Compound & Space group & Functional & ΔH_f [eV/atom] \\
\hline
PbCuO2Cl & Cmcm & r2SCAN & -1.03 \\
CsTlCdF6 & Imma & r2SCAN & -2.39 \\
BaTa2V2O11 & R-3m & r2SCAN & -2.99 \\
KCeCdCl6 & P-31c & r2SCAN+U & -2.14 \\
CsAgSrCl4 & P21/m & r2SCAN+rVV10 & -2.07 \\
NbFeOsAl & F-43m & r2SCAN & -0.38 \\
ScPd2Au6 & C2/m & r2SCAN & -0.40 \\
TaNb14Au & P4/mmm & r2SCAN & -0.06 \\
CoSnGe & F-43m & r2SCAN & 0.08 \\
LaCu3Ge & Cmcm & r2SCAN & -0.35 \\
Ba2LaNbO6 & Fm-3m & r2SCAN & -3.27 \\
BaFe2O(BO3)2 & R32 & r2SCAN+U & -2.39 \\
Ta2Cr3Al & R-3m & r2SCAN & -0.07 \\
Y3Pd2In4 & P-6 & r2SCAN & -0.82 \\
Ba3Ni2Zn4 & C2/m & r2SCAN & -0.10 \\
YIr3Si7 & R-3c & r2SCAN & -0.75 \\